Simulation summary

Compound  Space group  Case  Functional  Substitution energy [eV]
Nb₂C  P-3m1  Ta atom occupying a Nb lattice site, 1 of 18 replaced  MACE-MPA-0 (machine-learned potential)  -0.17